Simulation summary

Compound, Symmetry, System, Theory, Remark, Result
Sc4NSe3, Cmmm, -, r2SCAN+D3(BJ), -, density of electronic states g(E) within roughly 0.2 eV on either side of the Fermi level 0.398 states/eV per atom
La2MgZnN, P4/mmm, at 4.5 GPa, r²SCAN, -, density of electronic states g(E) within roughly 0.2 eV on either side of the Fermi level 0.647 states/eV per atom
Pt8NiPd, P4/m, -, rev-vdW-DF2, -, density of electronic states g(E) within roughly 0.2 eV on either side of the Fermi level 1.723 states/eV per atom; spin polarisation near the Fermi level -15.56 %; largest atomic spin magnetic moment 0.660 μB
TiSSe, P-3m1, -, r²SCAN, -, density of electronic states g(E) within roughly 0.2 eV on either side of the Fermi level 0.171 states/eV per atom
antiperovskite Sc3InN, -, -1.2% uniaxial strain parallel to [110], HSE, -, "density of electronic states g(E) within roughly 0.2 eV on either side of the Fermi level 0.398 states/eV per atom; E_strained − E_unstrained 1.779 meV/atom; σ (uniaxial, tension positive) -2.741 GPa"
CuS, F-43m, -, r2SCAN+rVV10, -, density of electronic states g(E) within roughly 0.2 eV on either side of the Fermi level 0.787 states/eV per atom; average band velocity magnitude at EF 5.111 10⁵ m/s
SrScZn4, Pmmm, -, HSE, -, density of electronic states g(E) within roughly 0.2 eV on either side of the Fermi level 0.484 states/eV per atom; Hill shear modulus 26.64 GPa; Young's modulus E in the Hill approximation 67.13 GPa; Poisson's ratio νH in the Hill approximation 0.260; longitudinal wave velocity of the polycrystalline aggregate 3.958 km/s; S-wave velocity of the polycrystalline material 2.253 km/s
HfTi3N4, Pmmm, -, HSE, -, density of electronic states g(E) within roughly 0.2 eV on either side of the Fermi level 0.292 states/eV per atom
WSi3C4, Amm2, -, GFN1-xTB (tight binding), -, density of electronic states g(E) within roughly 0.2 eV on either side of the Fermi level 0.151 states/eV per atom; Hill shear modulus 93.35 GPa; Young's modulus E in the Hill approximation 240.8 GPa; Poisson's ratio νH in the Hill approximation 0.290; longitudinal wave velocity of the polycrystalline aggregate 7.579 km/s; S-wave velocity of the polycrystalline material 4.123 km/s
AgTe2S, Cm, -, GGA-PBEsol, -, density of electronic states g(E) within roughly 0.2 eV on either side of the Fermi level 0.389 states/eV per atom; average band velocity magnitude at EF 5.097 10⁵ m/s; Hill shear modulus 13.42 GPa; Young's modulus E in the Hill approximation 36.54 GPa; free-carrier plasma energy averaged over all directions 3.592 eV; ⟨ρλ⟩ (orientational average) 22.95 10⁻¹⁶ Ω m²
Ti2Ir, I4/mcm, -, r2SCAN+SOC, -, density of electronic states g(E) within roughly 0.2 eV on either side of the Fermi level 1.081 states/eV per atom
Hf3NbC4, P4/mmm, on the lattice of Hf3ZrC4, GGA-PBEsol, -, density of electronic states g(E) within roughly 0.2 eV on either side of the Fermi level 0.220 states/eV per atom
NbTiMoS6, P3m1, -, GFN1-xTB (tight binding), doubtful: it relaxed to a cell whose proportions differ from the given one's by over 8%, density of electronic states g(E) within roughly 0.2 eV on either side of the Fermi level 0.848 states/eV per atom
MgHf2Au3, P4/mmm, -, GGA-PBEsol, -, density of electronic states g(E) within roughly 0.2 eV on either side of the Fermi level 0.744 states/eV per atom
Ca2Zn3, P-3m1, -, LDA (VWN), -, density of electronic states g(E) within roughly 0.2 eV on either side of the Fermi level 0.678 states/eV per atom
Ti4Pt3Cu, Pmmm, -, GGA-PBEsol, -, density of electronic states g(E) within roughly 0.2 eV on either side of the Fermi level 1.044 states/eV per atom; Hill shear modulus 70.74 GPa; Young's modulus E in the Hill approximation 189.3 GPa; Poisson's ratio νH in the Hill approximation 0.338; longitudinal wave velocity of the polycrystalline aggregate 4.930 km/s; S-wave velocity of the polycrystalline material 2.437 km/s
TiAlTa2C4, P2/m, -, rev-vdW-DF2, -, density of electronic states g(E) within roughly 0.2 eV on either side of the Fermi level 0.207 states/eV per atom
YPtAuAg, I-4m2, "uniaxial strain ∥ [001]: +1%, transverse dimensions constant", DFT-LDA, -, "density of electronic states g(E) within roughly 0.2 eV on either side of the Fermi level 0.312 states/eV per atom; average band velocity magnitude at EF 6.325 10⁵ m/s; E_strained − E_unstrained 1.186 meV/atom; σ (uniaxial, tension positive) 2.246 GPa"
CaMgSi2Al, I-4m2, with the lattice vectors of CaMgGa2Al, HSE, -, density of electronic states g(E) within roughly 0.2 eV on either side of the Fermi level 0.320 states/eV per atom
CdCo2O3, P3m1, -, TM, not the ground state, density of electronic states g(E) within roughly 0.2 eV on either side of the Fermi level 0.157 states/eV per atom; spin polarisation near the Fermi level 23.95 %; largest atomic spin magnetic moment 2.557 μB
Ag2MgGeTe4, I-42m, with the lattice vectors of K2MgGeTe4, DFT-LDA, -, density of electronic states g(E) within roughly 0.2 eV on either side of the Fermi level 0.129 states/eV per atom
Fe3Ni3Sb2As, P-6, -, GGA-PBEsol, not the ground state, density of electronic states g(E) within roughly 0.2 eV on either side of the Fermi level 0.923 states/eV per atom; spin polarisation near the Fermi level -54.88 %; largest atomic spin magnetic moment 2.288 μB
Hf2ZnN, R-3m, -, r²SCAN, -, density of electronic states g(E) within roughly 0.2 eV on either side of the Fermi level 0.349 states/eV per atom; average band velocity magnitude at EF 4.962 10⁵ m/s
ZrW2S6, C2/m, -, r2SCAN+D3(BJ), -, density of electronic states g(E) within roughly 0.2 eV on either side of the Fermi level 0.276 states/eV per atom